Simulation summary

diffusion of H along the (10-13)[1-210] symmetric tilt GB in hcp Ru | RPBE (remark: the same calculation in r2SCAN missed its lab check) | migration barrier of the interstitial H (along [1-210]): 0.37 eV | migration barrier of the interstitial H (along [30-3-2]): 0.85 eV
H diffusion along the coincidence interface of Rh(111) with bcc Ta(110), heterointerface cell of 6:5 surface cells at 19.5°, Ta lattice strained to fit by -0.4% and -2.4% | r²SCAN (remark: this method missed its lab check; an idealized interface; the defect probably lies lower away from the interface) | migration barrier of the interstitial H (along [-101]): 0.45 eV | migration barrier of the interstitial H (along [1-21]): 0.45 eV
volume diffusion of hydrogen in molybdenum | RPBE (remark: the same calculation in r2SCAN missed its lab check) | migration barrier of the interstitial H: 0.16 eV
H diffusion along the coincidence interface of Ru(0001) with O-terminated α-quartz SiO2(0001), matched at 13:4 surface cells, rotated by 13.9°, SiO2 strained by -0.9% and -0.9% | r²SCAN (remark: this method missed its lab check; an idealized interface; metastable, as the host can rebuild around the defect; some host atoms leave their sites in the lowest form) | migration barrier of the interstitial H (along [2-1-10]): 1.63 eV | migration barrier of the interstitial H (along [01-10]): 1.63 eV